DFT results

According to Tersoff (force field), wurtzite SiC (+1.6% isotropic strain within the (11-20) plane) has an energy relative to the unstrained cell of 8.618 meV/atom and a mean in-plane stress, positive in tension of 8.603 GPa.